zinc-blende GaAs in F-43m, B on Ga's site next to a vacancy of Ga, charge -3, atom: As with 1 B at 2.13 Å and 2 Ga at 2.45 to 2.46 Å, 2.1 Å from the defect by r2SCAN → net Bader charge on As in the ground state -0.39 e, Δq_Bader(As) relative to the pristine bulk 0.28 e